DFT results

Task: estimate the r²SCAN result for Li2GeO3 (lithium metagermanate) (space group No. 36) ((010) plane strained biaxially by +0.5%).
Answer: effective mass of electrons 0.53 mₑ

Task: estimate the WC result for a sheet of GeTe (-1% biaxial strain in its plane).
Answer: electron affinity χ 3.50 eV

Q: What does HSE06+D3(BJ) give for InGa2As3 (space group No. 186)?
A: The calculated direct gap Eg,dir is 0.689 eV.

Q: What does PET-OMat-S (machine-learned potential) give for TaWO5 (space group No. 38) (remark: without LO-TO splitting)?
A: The highest optical phonon frequency at Γ is 851 cm^-1.

Task: estimate the GGA-PBE result for CoNi4Si10 (space group No. 166) (ε_[0001] = -0.75%, uniaxial).
Answer: length of lattice vector a 3.841 Å, lattice constant c 46.56 Å, crystal density 4.812 g/cm³, mean distance to the closest neighbouring atom 2.323 Å, minimum first-shell distance around Ni 2.325 Å and distance from Ni to its farthest first-shell neighbor 2.383 Å

Q: What does GGA-PBE give for Sr2HfZrO6 (space group No. 51)?
A: The E_f is -3.36 eV/atom.

Task: estimate the SCAN result for CaTaCo5Ni5 (space group No. 35).
Answer: electronic DOS in a window of about ±0.4 eV centered on the Fermi energy 0.935 states/eV per atom, spin polarisation in the vicinity of the Fermi level -54.37 % and maximum spin magnetic moment on a single atom 1.751 μ_B

Task: estimate the r²SCAN result for NbRu2Al (space group No. 123).
Answer: lowest zone-center optical phonon frequency (negative if imaginary) 160.6 cm^-1